Simulation summary

We ran DFT (LDA) on Y3Sc2InP6 (P3m1) and found that its D(E) averaged from about 0.4 eV below to about 0.4 eV above E_F is 0.183 states/eV per atom.
We ran WC on WNb3S7Se (P3m1) (under 6 GPa) (remark: doubtful) and found that its D(E) averaged from about 0.4 eV below to about 0.4 eV above E_F is 0.530 states/eV per atom.